Calculated properties

Compound	Symmetry	Case	Functional	Remark	¹⁸⁹Os anisotropic hyperfine parameter b (A∥ = a + 2b) [MHz]
monoclinic zirconia	P2₁/c	Os_{Zr} center, charge 0, spin 1, about C1 symmetry, nucleus: Os with 6 O at 1.92 to 2.15 Å, part of the defect and with the most spin	hybrid DFT (HSE06)	transition-metal guests' couplings missed their lab check; the orbital term is left out, and may be large; the isotropic part lacks core polarization; in a test radical the isotropic part was over 25% off the all-electron value	47.6
rutile tin dioxide	P4₂/mnm	Os_{Sn} center, charge +1, spin 3/2, about D2h symmetry, nucleus: Os with 6 O at 1.96 to 1.98 Å, part of the defect and with the most spin	r²SCAN on HSE06 geometries	transition-metal guests' couplings missed their lab check; the orbital term is left out, and may be large; the isotropic part lacks core polarization; in a test radical the isotropic part was over 25% off the all-electron value	1.68